DFT results

When Tl<sub>3</sub>Ac<sub>2</sub>BiS<sub>6</sub> (thallium actinium bismuth sulfide) (C2/m, #12) is calculated with r2SCAN+rVV10, the ΔE(VB1–VB2) is 0.60 eV.
When C<sub>9</sub>H<sub>11</sub>N<sub>3</sub>O<sub>2</sub> (P-1, #2) is calculated with r2SCAN+rVV10, the ΔE(VB1–VB2) is 0.02 eV.
We ran r2SCAN+rVV10 on In<sub>2</sub>Mg<sub>2</sub>Se<sub>4</sub>S (P-3m1, #164) and found that its ΔE(VB1–VB2) is 0.00 eV.
When CaPb<sub>4</sub>S<sub>5</sub> (calcium lead sulfide) (Immm, #71) is calculated with r2SCAN+rVV10, the ΔE(VB1–VB2) is 0.41 eV.
When SrCu<sub>2</sub>Se<sub>2</sub> (strontium copper selenide) (Pnma, #62) is calculated with r2SCAN, the ΔE(VB1–VB2) is 0.10 eV.
We ran r2SCAN+rVV10 on CaNa<sub>2</sub>I<sub>2</sub>Br<sub>2</sub> (C2/m, #12) and found that its ΔE(VB1–VB2) is 0.08 eV.
When Bi<sub>4</sub>V<sub>2</sub>O<sub>11</sub> (bismuth vanadium oxide) (P1, #1) is calculated with r2SCAN, the ΔE(VB1–VB2) is 0.14 eV.
We ran r2SCAN on BaCl2·2H2O (P21/c) and found that its ΔE(VB1–VB2) is 0.00 eV.
We ran r2SCAN+rVV10 on YTl<sub>3</sub>Sb<sub>2</sub>S<sub>6</sub> (C2/m, #12) and found that its ΔE(VB1–VB2) is 0.05 eV.
We ran r2SCAN+rVV10 on AuRb<sub>4</sub>I<sub>2</sub>Cl (P2/m, #10) and found that its ΔE(VB1–VB2) is 0.19 eV.
We ran r2SCAN on NaSF<sub>5</sub> (Pnma, #62) and found that its ΔE(VB1–VB2) is 0.00 eV.
We ran r2SCAN+rVV10 on FrGeCl<sub>3</sub> (R3m, #160) and found that its ΔE(VB1–VB2) is 2.45 eV.
When K<sub>2</sub>PrBiS<sub>4</sub> (potassium praseodymium bismuth sulfide) (P2/m, #10) is calculated with r2SCAN+rVV10, the ΔE(VB1–VB2) is 0.40 eV.
We ran r2SCAN+rVV10 on TlScTe<sub>2</sub> (thallium scandium telluride) (P6<sub>3</sub>/mmc, #194) and found that its ΔE(VB1–VB2) is 0.70 eV.
When KSnS<sub>3</sub> (potassium tin sulfide) (P-1, #2) is calculated with r2SCAN+rVV10, the ΔE(VB1–VB2) is 0.40 eV.
We ran r2SCAN+rVV10 on (C6H6O2)(C10H2N4) (P-1) and found that its ΔE(VB1–VB2) is 1.38 eV.